Computed values

Pr3Au5In (No. 31), slab: large by RPBE (remark: +1.42 eV and +1.97 eV on other faces) -> DFT-RPBE ΔΔE_ads(H − O) 1.55 eV